{"formula": "amorphous oxide of In and Zn in the atomic ratio 2:1", "case": "In atom (bonded to 6 O; 3.79 Å from the defect) at an O vacancy (charge 0; the missing O was bonded to 3 In; nearest metals In at 1.7 Å, In at 2.1 Å, In at 3.4 Å, In at 3.6 Å and In at 3.8 Å)", "xc": "r²SCAN", "remark": "such values missed their lab check, which had only other elements; a learned potential made the glass; it may ionize in a larger cell; the sign means little, as η is near 1", "quadrupole coupling C_Q of ¹¹⁵In [MHz]": -122, "field-gradient asymmetry η": 0.95}
{"formula": "amorphous multicomponent oxide with In, Ga and Zn cations in a mole ratio of 10:1:1", "case": "In atom (bonded to 6 O; 3.60 Å from the defect) at an O vacancy (charge 0; the missing O was bonded to 2 Ga and 1 Zn; nearest metals Ga at 1.5 Å, Ga at 1.7 Å, Zn at 2.1 Å, Ga at 3.2 Å and In at 3.5 Å)", "xc": "LAK on r²SCAN geometries", "remark": "such values missed their lab check, which had only other elements; a learned potential made the glass; it may ionize in a larger cell; the sign means little, as η is near 1", "quadrupole coupling C_Q of ¹¹⁵In [MHz]": -172}